HSE gives In on Ga's site next to Mn on Ga's site in wurtzite GaN (P63mc) (charge +1, spin 3/2, about C1 symmetry, nucleus: Ga with 4 N at 1.93 to 2.01 Å, 3.18 Å from the atom with the most spin) (remark: the isotropic part lacks core polarization) a ⁶⁹Ga isotropic hyperfine coupling of 18.7 MHz and a b(⁶⁹Ga) (axial hf term, A∥ = a + 2b) of 1.06 MHz.